Simulation summary

harmonic transition-state theory on RPBE//rev-vdW-DF2 gives CH2CCHC(CH2)O(ads) → CH2C(O)CHCCH(ads) + H(ads) on Al-terminated NiAl(100) a log10 of the rate constant of the forward reaction in s⁻¹ at 200 °C of 6.5, a log10 of the rate constant of the forward reaction in s⁻¹ at 300 °C of 7.6, a log10 of the rate constant of the forward reaction in s⁻¹ at 400 °C of 8.4 and a log10(k_rev/s⁻¹) at 300 °C, per site at unit coverages of 4.4.
harmonic transition-state theory on rev-vdW-DF2 gives Mo(CH2CHCH2)4* → Mo(CH2CHCH2)3* + CH2CHCH2* on Mo(110) with 2.9 CH2CHCH2/nm² preadsorbed (1.75 nm² cell) (remark: this method missed its lab check on clean surfaces' barriers; the layer rearranges into a higher form than its reference, and a lower one may exist; the search may have missed a lower arrangement of the layer; no saddle, and the path may rise further; may be too fast, as any rise to the separated fragments isn't counted) a log10 of the rate constant of the forward reaction in s⁻¹ at 200 °C of 9.1, a log10 of the rate constant of the forward reaction in s⁻¹ at 300 °C of 9.8 and a log10 of the rate constant of the forward reaction in s⁻¹ at 400 °C of 10.3.
harmonic transition-state theory on optB88-vdW//rev-vdW-DF2 gives the elementary step NH3(ads) + I(ads) → NH2(ads) + HI(ads) on tetragonal MoSi2(110) (Mo/Si termination) (remark: the same calculation in rev-vdW-DF2 missed its lab check on barriers) a log10 of the forward rate constant in s⁻¹ at 200 °C, per site at unit coverages of -4.7, a log10 of the forward rate constant in s⁻¹ at 300 °C, per site at unit coverages of -1.8, a log10 of the forward rate constant in s⁻¹ at 400 °C, per site at unit coverages of 0.3 and a log10(k_rev/s⁻¹) at 300 °C, per site at unit coverages of 9.1.
harmonic transition-state theory on rev-vdW-DF2 gives CH3CH(CH3)O(ads) → CH3CHCH3(ads) + O(ads) on Ti5Si3(0001) with mixed Si/Ti termination (remark: this method missed its lab check on barriers; the program warned about an electronic state) a log10 of the rate constant of the forward reaction in s⁻¹ at 200 °C of 7.4, a log10 of the rate constant of the forward reaction in s⁻¹ at 300 °C of 8.6 and a log10 of the rate constant of the forward reaction in s⁻¹ at 400 °C of 9.4.
harmonic transition-state theory on optB88-vdW//rev-vdW-DF2 predicts that the reaction Ni(dmap)2* → Ni(CH3N(CH3)CHCH(CH3)O)(dmap)* + H* on Ni/Si-terminated NiSi(111) (dmap: 1-dimethylamino-2-propoxide) (remark: the same calculation in rev-vdW-DF2 missed its lab check on barriers; the barrier may be far too high, as the path may not begin at the reactant's lowest pose) has a log10 of the rate constant of the forward reaction in s⁻¹ at 200 °C of -9.8, a log10 of the rate constant of the forward reaction in s⁻¹ at 300 °C of -5.9, a log10 of the rate constant of the forward reaction in s⁻¹ at 400 °C of -3.2 and a log10(k_rev/s⁻¹) at 300 °C, per site at unit coverages of -3.4.
harmonic transition-state theory on rev-vdW-DF2 predicts that the surface step Al(CH3)Cl2* → AlCl2* + CH3* on Al-terminated ZrAl3(110) with the D0₂₃ structure (remark: this method missed its lab check on barriers) has a log10 of the rate constant of the forward reaction in s⁻¹ at 200 °C of 8.9, a log10 of the rate constant of the forward reaction in s⁻¹ at 300 °C of 9.5, a log10 of the rate constant of the forward reaction in s⁻¹ at 400 °C of 9.9, a log10(k_rev/s⁻¹) at 300 °C, per site at unit coverages of 11.7 and a log10 of the reactive sticking coefficient at 300 °C of 0.0.
harmonic transition-state theory on rev-vdW-DF2 predicts that the reaction Ir(CH2CHCH2)(CO)3* → Ir(CH2CHCH2)(CO)2* + CO* on Ir(111) precovered with 7.4 O per nm² (1.61 nm² cell) (remark: this method missed its lab check on clean surfaces' barriers; a ligand is bound by another atom than usual; an adsorbed state may be short-lived; may be too fast, as any rise to the separated fragments isn't counted) has a log10 of the rate constant of the forward reaction in s⁻¹ at 200 °C of 12.3, a log10 of the rate constant of the forward reaction in s⁻¹ at 300 °C of 12.4 and a log10 of the rate constant of the forward reaction in s⁻¹ at 400 °C of 12.5.
harmonic transition-state theory on optB88-vdW//rev-vdW-DF2 predicts that the reaction CHC(O)CHCC* → CCCHC(C)O* + H* on Rh(100) (remark: the same calculation in rev-vdW-DF2 missed its lab check on barriers) has a log10 of the rate constant of the forward reaction in s⁻¹ at 200 °C of 7.3, a log10 of the rate constant of the forward reaction in s⁻¹ at 300 °C of 8.5, a log10 of the rate constant of the forward reaction in s⁻¹ at 400 °C of 9.4 and a log10(k_rev/s⁻¹) at 300 °C, per site at unit coverages of 6.9.
harmonic transition-state theory on rev-vdW-DF2 predicts that the elementary step SiHCl3* → SiHCl2* + Cl* on the Cl-precovered (8.9 per nm²) Si-terminated Mo3Si(110) surface (1.35 nm² cell) (remark: this method missed its lab check on clean surfaces' barriers; the saddle has no imaginary mode on a rigid slab; the surface itself rearranges; the layer rearranges into a higher form than its reference, and a lower one may exist; DFT didn't follow the whole path; the saddle is mainly another motion than the bond's breaking) has a log10 of the rate constant of the forward reaction in s⁻¹ at 200 °C of -23.0, a log10 of the rate constant of the forward reaction in s⁻¹ at 300 °C of -17.2, a log10 of the rate constant of the forward reaction in s⁻¹ at 400 °C of -13.0 and a log10 of the probability of reaction per impinging gas molecule at 300 °C, provided the layer does not block it of -30.9.
harmonic transition-state theory on optB88-vdW//rev-vdW-DF2 gives the reaction Ru(dmbd)(CO)3* → Ru(CH3C(CH2)C(CH2)CH2)(CO)3* + H* on Ru(10-15) precovered with 1.2 dmbd per nm² (1.69 nm² cell, dmbd: 2,3-dimethylbutadiene) (remark: the same calculation in rev-vdW-DF2 missed its lab check on clean surfaces' barriers; an adsorbed state may be short-lived; may be too fast, as any rise to the separated fragments isn't counted) a log10 of the rate constant of the forward reaction in s⁻¹ at 200 °C of 1.0, a log10 of the rate constant of the forward reaction in s⁻¹ at 300 °C of 2.7 and a log10 of the rate constant of the forward reaction in s⁻¹ at 400 °C of 3.9.
harmonic transition-state theory on r2SCAN+rVV10//rev-vdW-DF2 gives the reaction CH2CCHNCH* → CH2CCHN* + CH* on Al/Cu-terminated θ-CuAl2(101) (remark: the same calculation in rev-vdW-DF2 missed its lab check on barriers; the surface itself rearranges) a log10 of the rate constant of the forward reaction in s⁻¹ at 200 °C of 0.6, a log10 of the rate constant of the forward reaction in s⁻¹ at 300 °C of 2.9, a log10 of the rate constant of the forward reaction in s⁻¹ at 400 °C of 4.4 and a log10(k_rev/s⁻¹) at 300 °C, per site at unit coverages of -0.1.
harmonic transition-state theory on optB88-vdW//rev-vdW-DF2 predicts that the reaction H2* → 2 H* on Al-terminated Al3Ta(110) precovered with 21.5 H per nm² (1.4 nm² cell) (remark: the same calculation in rev-vdW-DF2 missed its lab check on clean surfaces' barriers; the barrier may be too high, as the path starts above the reactants' lowest state; the layer rearranges into a higher form than its reference, and a lower one may exist; the layer is metastable) has a log10 of the rate constant of the forward reaction in s⁻¹ at 200 °C of -3.6, a log10 of the rate constant of the forward reaction in s⁻¹ at 300 °C of -1.2, a log10 of the rate constant of the forward reaction in s⁻¹ at 400 °C of 0.5 and a log10 of the probability of reaction per impinging gas molecule at 300 °C, provided the layer does not block it of -13.1.
harmonic transition-state theory on rev-vdW-DF2 predicts that AlH(CH3)Cl(ads) → AlH(CH3)(ads) + Cl(ads) on RuAl(110) with mixed Al/Ru termination (remark: this method missed its lab check on barriers) has a log10 of the rate constant of the forward reaction in s⁻¹ at 200 °C of 11.7, a log10 of the rate constant of the forward reaction in s⁻¹ at 300 °C of 11.9, a log10 of the rate constant of the forward reaction in s⁻¹ at 400 °C of 12.0, a log10(k_rev/s⁻¹) at 300 °C, per site at unit coverages of 10.4 and a log10 of the reactive sticking coefficient at 300 °C of 0.0.
harmonic transition-state theory on rev-vdW-DF2 gives NbF5(ads) → NbF4(ads) + F(ads) on NbSi2(10-12) (Si termination, Si precoverage 13.7 nm⁻²) (1.53 nm² cell) (remark: this method missed its lab check on clean surfaces' barriers; a ligand has nearly left the adsorbed molecule; the layer has a lower arrangement that the search missed; may be too fast, as any rise to the separated fragments isn't counted) a log10 of the rate constant of the forward reaction in s⁻¹ at 200 °C of 12.1, a log10 of the rate constant of the forward reaction in s⁻¹ at 300 °C of 12.2 and a log10 of the rate constant of the forward reaction in s⁻¹ at 400 °C of 12.2.
harmonic transition-state theory on rev-vdW-DF2 gives CH3Cl(ads) → CH3(ads) + Cl(ads) on HfN(100) with mixed Hf/N termination (remark: this method missed its lab check on barriers) a log10 of the rate constant of the forward reaction in s⁻¹ at 200 °C of 12.1, a log10 of the rate constant of the forward reaction in s⁻¹ at 300 °C of 12.2, a log10 of the rate constant of the forward reaction in s⁻¹ at 400 °C of 12.3, a log10(k_rev/s⁻¹) at 300 °C, per site at unit coverages of -13.0 and a log10 of the reactive sticking coefficient at 300 °C of 0.0.
harmonic transition-state theory on rev-vdW-DF2 gives the dissociation of adsorbed CH3NH2 to adsorbed CH3 and NH2 on Sc/Si-terminated ScSi(010) (c < a < b setting) (remark: this method missed its lab check on barriers) a log10 of the rate constant of the forward reaction in s⁻¹ at 200 °C of -0.4, a log10 of the rate constant of the forward reaction in s⁻¹ at 300 °C of 1.9, a log10 of the rate constant of the forward reaction in s⁻¹ at 400 °C of 3.6, a log10(k_rev/s⁻¹) at 300 °C, per site at unit coverages of -9.2 and a log10 of the reactive sticking coefficient at 300 °C of -4.4.
harmonic transition-state theory on optB88-vdW//rev-vdW-DF2 predicts that the reaction Ni(CO)3* → Ni(CO)2* + CO* on Ni(111) (remark: the same calculation in rev-vdW-DF2 missed its lab check on barriers; no saddle was found on the path) has a log10 of the rate constant of the forward reaction in s⁻¹ at 200 °C of 13.0, a log10 of the rate constant of the forward reaction in s⁻¹ at 300 °C of 13.1 and a log10 of the rate constant of the forward reaction in s⁻¹ at 400 °C of 13.1.
harmonic transition-state theory on RPBE//rev-vdW-DF2 predicts that the surface reaction CHOH* → CH* + OH* on η2 CuAl(001) (Al/Cu termination, b < c < a setting) has a log10 of the rate constant of the forward reaction in s⁻¹ at 200 °C of 11.2, a log10 of the rate constant of the forward reaction in s⁻¹ at 300 °C of 11.6, a log10 of the rate constant of the forward reaction in s⁻¹ at 400 °C of 11.9 and a log10(k_rev/s⁻¹) at 300 °C, per site at unit coverages of -1.8.